First-principles data

compound  space group  functional  result
monoclinic NaLiHfO3  C2/c  r2SCAN  m* of holes at 7° from the normal to (100) 1.1 m0; mh* (7° from c) 3.8 m0; b-axis hole effective mass 5.6 m0
tetragonal CrGeMoO6  P42nm  r2SCAN+U  m* of holes parallel to the (001) plane 1.9 m0
ScSbS3  P21/m  r2SCAN+rVV10  m* of holes at 13° from the a-axis 0.35 m0; mh at 13° to the (001) plane normal 0.81 m0; b-axis hole effective mass 1.2 m0
monoclinic BaMgB2O5  P21/c  r2SCAN  b-axis hole effective mass 4.8 m0; mh at 4° to the (001) plane normal 16 m0; m* of holes at 4° from the a-axis 38 m0
trigonal SrCaAg2P2  P-3m1  r2SCAN  m* of holes parallel to the (001) plane 0.13 m0; hole effective mass along c 0.86 m0
orthorhombic Na2CaCdSb2  Pmc21  r2SCAN+rVV10  a-axis hole effective mass 0.17 m0; hole effective mass along c 0.88 m0; b-axis hole effective mass 8.4 m0
monoclinic SrGe2O3S2  P21/c  r2SCAN  b-axis hole effective mass 3.2 m0; mh at 5° to the (001) plane normal 6.4 m0; m* of holes at 5° from the a-axis 12 m0
monoclinic Eu(SO4)(OH)  P21/c  r2SCAN  b-axis hole effective mass 8.4 m0; m* of holes at 18° from the normal to (100) 10 m0; mh* (18° from c) 20 m0
Tl3Dy2SbTe6  C2/m  r2SCAN+rVV10  mh* (3° from c) 0.23 m0; m* of holes at 3° from the normal to (100) 0.36 m0; b-axis hole effective mass 0.43 m0
monoclinic LiTiF5  C2/c  r2SCAN  m* of holes at 8° from the normal to (100) 6.2 m0; b-axis hole effective mass 8.9 m0; mh* (8° from c) 20 m0
monoclinic C5H8N4O  P21/c  r2SCAN+rVV10  m* of holes at 6° from the a-axis 5.9 m0; mh at 6° to the (001) plane normal 23 m0; b-axis hole effective mass 24 m0
tetragonal Be2Am2SiO7  P-421m  r2SCAN  m* of holes parallel to the (001) plane 43 m0
Rb2CoMnBr6  P-1  r2SCAN+U+rVV10  hole eff. mass (11° from [10−1]) 1.2 m0; hole effective mass mh* at 19° from the b* axis 2.0 m0; hole eff. mass (15° from [1−11]) 2.9 m0
monoclinic Ba2BiAmO6  C2/m  r2SCAN  hole eff. mass (8° from [10−1]) 0.87 m0; b-axis hole effective mass 1.4 m0; hole eff. mass (27° from [101]) 1.5 m0
Rb2NbPdS4  Fddd  r2SCAN+rVV10  a-axis hole effective mass 2.5 m0; hole effective mass along c 2.7 m0; b-axis hole effective mass 6.6 m0
RbTi2Br6  C2/m  r2SCAN+U+rVV10  b-axis hole effective mass 1.9 m0; a-axis hole effective mass 4.4 m0
tetragonal Cs2RbMn2Cl7  I4/mmm  r2SCAN+U+rVV10  m* of holes parallel to the (001) plane 7.9 m0; hole effective mass along c 6.0 m0
orthorhombic TlIO2Cl2  Cmcm  r2SCAN+rVV10  a-axis hole effective mass 0.21 m0; b-axis hole effective mass 1.5 m0; hole effective mass along c 3.7 m0
orthorhombic Rb(N2)(N3)  Pmmn  r2SCAN+rVV10  b-axis hole effective mass 2.8 m0; hole effective mass along c 4.4 m0; a-axis hole effective mass 5.2 m0
monoclinic Rb3La2UTe6  C2/m  r2SCAN+rVV10  a-axis hole effective mass 15 m0; b-axis hole effective mass 15 m0
tetragonal Li2BaBr4  I-42d  r2SCAN+rVV10  m* of holes parallel to the (001) plane 6.6 m0; hole effective mass along c 1.9 m0
triclinic Sr3LaMn2Ti2O12  P1  r2SCAN+U  hole eff. mass (8° from [1−10]) 2.8 m0; mh* (14° from c) 11 m0; hole eff. mass (25° from [11−1]) 42 m0
SrTiSi2O7  Cmcm  r2SCAN  hole effective mass along c 1.0 m0; a-axis hole effective mass 1.1 m0
CsFe(SeO4)2  P-3m1  r2SCAN+U  m* of holes parallel to the (001) plane 6.0 m0; hole effective mass along c 9.3 m0
monoclinic C8H6Cl2HgN4  P2/c  r2SCAN+rVV10  b-axis hole effective mass 0.79 m0; m* of holes at 19° from the a-axis 12 m0; mh at 19° to the (001) plane normal 30 m0
rhombohedral Li2YInBr6  R3  r2SCAN+rVV10  m* of holes parallel to the (001) plane 3.9 m0; hole effective mass along c 2.6 m0
monoclinic Cs3LaEr2Se6  C2/m  r2SCAN+rVV10  a-axis hole effective mass 0.65 m0; b-axis hole effective mass 0.66 m0; hole effective mass perpendicular to the ab plane 4.2 m0
orthorhombic Ac2PuO6  Pnnm  r2SCAN  a-axis hole effective mass 2.5 m0; b-axis hole effective mass 9.7 m0
rhombohedral AcRh(BO3)2  R-3  r2SCAN  m* of holes parallel to the (001) plane 2.8 m0; hole effective mass along c 2.9 m0
orthorhombic SiO2  Cmcm  r2SCAN  hole effective mass along c 1.1 m0; b-axis hole effective mass 1.9 m0
RbTlZrS3  P21/m  r2SCAN+rVV10  mh at 17° to the (001) plane normal 0.35 m0; b-axis hole effective mass 1.6 m0; m* of holes at 17° from the a-axis 1.6 m0
orthorhombic NH4VO3  Pbcm  r2SCAN+rVV10  a-axis hole effective mass 1.9 m0; b-axis hole effective mass 4.2 m0; hole effective mass along c 19 m0